{"formula": "C", "sg": "Fd-3m", "case": "Cr on C's site, charge -1, spin 1/2, about D2d symmetry, nucleus: C with 4 C at 1.53 to 1.55 Å, 3.91 Å from the atom with the most spin, mean of 4 alike", "xc": "PBEsol on HSE06 geometries", "isotropic ¹³C hyperfine coupling constant [MHz]": 1.34, "anisotropic ¹³C HFC A_aniso (A∥ = A_iso + 2A_aniso) [MHz]": 0.48, "net unpaired spin inside the atomic Voronoi polyhedron [electrons]": 0.002}
{"formula": "elementary step CH₃CH(CH₃)OH* → CH₃C(CH₃)OH* + H* on CH₂CHCH₂-covered Ru(0001) with 2.9 preadsorbed CH₂CHCH₂ per nm²", "case": "1.02 nm² of surface per periodic cell", "xc": "rev-vdW-DF2", "remark": "this method missed its lab check on clean surfaces' barriers; it binds differently on the clean surface", "coverage-induced shift of the transition-state energy from its clean-surface value, both relative to the gas phase [eV]": 0.39}
{"formula": "amorphous Hf2Si2O5N2", "case": "reaction Si-N + H2 → Si-H + H-N of one molecule with one Si-N bond, lowest found in a search over such bonds", "xc": "PBE0-D3(BJ) on r2SCAN+rVV10 geometries", "remark": "the same calculation in r2SCAN+rVV10 missed its lab check on reaction energies; a learned potential made the glass; the search is unsure in glasses with a metal", "ΔE_rxn (vs. free molecule + empty glass, negative = favourable) [eV]": -1.36}
{"formula": "ruthenium monosilicide", "sg": "Pm3̄m, cubic", "case": "vacancy-mediated migration of Os, Ru-site substitutional–vacancy pair, vacancy also on the Ru site", "xc": "RPBE on r2SCAN geometries", "remark": "not checked against measurements", "solute–vacancy binding energy (positive = attractive) [eV]": 0.05}
{"formula": "amorphous Ga2O3", "case": "O atom (bonded to 3 Ga; 2.92 Å from the defect) at interstitial H (charge -1; as H on metal; nearest metals Ga at 1.5 Å, Ga at 2.4 Å, Ga at 3.1 Å, Ga at 3.2 Å and Ga at 3.3 Å)", "xc": "HSE06 on r2SCAN geometries", "remark": "such values missed their lab check; a learned potential made the glass; usually not the lowest form at this charge", "¹⁷O quadrupolar coupling constant C_Q [MHz]": 5.00}
{"formula": "short-circuited Ta(110)/wurtzite Zn₀.₆₇Mg₀.₃₃O(0001)/Ta(110) capacitor", "case": "N = 8 cation planes, ordered supercell with zigzag chains of the less abundant cation, bcc Ta adapted to the film's in-plane lattice, single domain", "xc": "RPBE on r2SCAN+rVV10 geometries", "remark": "the same calculation in r2SCAN+rVV10 missed its lab check; an interface reacted; carriers spilled into the film in r2SCAN+rVV10, so barriers and fields reflect a pinned band edge, not the interface; includes any change in the interface's bonding", "ferroelectric modulation of the electron barrier height (polarisation away from minus towards the electrode) [eV]": -0.07}
{"formula": "sixfold-coordinated site on GaF₃(011̄2)", "case": "reaction Ga(OCH3)3* → Ga vacancy + Ga(OCH3)3(g) at a top Ga atom (originally bonded to 6 F), simulation cell with a 2.01 nm² cross-section parallel to the surface", "xc": "r2SCAN+rVV10", "remark": "not checked against measurements; a state may be metastable", "etch product desorption energy [eV]": 5.37}
{"formula": "hafnium zirconate", "sg": "Pc, monoclinic", "case": "Sc substituting for Hf paired with an O vacancy (ScHf–VO), 2Hf+1Zr-coordinated O site (mean 2.11 Å), net spin polarization 1 μB in the 0 charge state and 0 μB in the -1 charge state, -1 state taken in its metastable configuration", "xc": "DD-r2SCAN + one-dimensional multiphonon theory with HSE06 coupling", "remark": "depends on where the coupling is taken; such values missed their lab check badly, and real capture can be far faster", "direct MPE electron capture cross section at 300 K (initial charge 0) [cm²]": 1.5e-15}
{"formula": "hexagonal boron nitride", "case": "C substituting for B paired with C substituting for N (CB–CN), C2v center of charge 0, computed at the host's experimental unit-cell dimensions", "xc": "GGA-PBEsol", "carbon–carbon bond distance in the defect centre [Å]": 1.377}
{"formula": "cubic lanthanum sesquioxide", "case": "interstitial Ta atom (Taᵢ)", "xc": "HSE", "d_min(Ta–O), q = -1 [Å]": 2.37}
{"formula": "diamond cubic elemental silicon", "sg": "Fd3̄m, cubic", "case": "Zn at a substitutional site paired with an interstitial Cr atom (Zn_Si–Crᵢ), charge +1, spin 3/2, about C3v symmetry, nucleus: Si with 4 Si at 2.34 to 2.35 Å, 4.9 Å from the atom with the most spin, mean of 3 alike", "xc": "HSE", "remark": "may be spin-contaminated; the isotropic part lacks core polarization", "isotropic HFCC of ²⁹Si [MHz]": -5.73, "²⁹Si anisotropic HFCC A_aniso (A∥ = A_iso + 2A_aniso) [MHz]": 0.14}
{"formula": "clean (110)-oriented GaAs surface", "case": "Si atom (in SiH3; bonded to 3 H, and to As of the surface) of the adsorbed product of the step SiH3(NiPr2) → SiH3* + NiPr2*, at a coverage of 0.74/nm²", "xc": "r2SCAN on r2SCAN+rVV10 geometries", "remark": "the product may have lower forms", "Bader charge on Si in the ground state [e]": 2.33, "Bader charge of Si with the core hole (hole charge included) [e]": 1.16, "ΔN_Bader of the adsorbate (core-hole state minus ground state, overestimates charge transfer)": 0.90}